Computed values

compound  system  theory  remark  infrared intensity per cell for polarization perpendicular to the surface [km/mol]
OSiMe3/OH-terminated a-SiO2 (2.1 and 2.1 groups/nm², respectively)  band of the O-H stretch of hydrogen-bonded OH bonded to Si (one mode per cell), cell area 1.5 nm²  r2SCAN+rVV10  not checked against measurements; one small patch, and a learned potential made the glass  30